Simulation summary

HfSiO4 (I41/amd), Bi on Hf's site, charge 0, spin 1/2, about D2d symmetry, nucleus: Bi with 8 O at 2.21 to 2.35 Å, part of the defect and with the most spin by PBEsol on HSE06 geometries (remark: the isotropic part lacks core polarization) => isotropic ²⁰⁹Bi hyperfine coupling a 29952 MHz, b for ²⁰⁹Bi (A∥ = a + 2b) 3.69 MHz
β-Si$_3$N$_4$ (P6$_3$/m), bismuth on the silicon site, charge 0, spin 1/2, about Cs symmetry, nucleus: Bi with 4 N at 2.09 to 2.11 Å, part of the defect, 2.11 Å from the atom with the most spin by DD-PBE0 on HSE06 geometries (remark: this charge is never the stable one; the isotropic part lacks core polarization) => isotropic ²⁰⁹Bi hyperfine coupling a 24915 MHz, b for ²⁰⁹Bi (A∥ = a + 2b) -38.7 MHz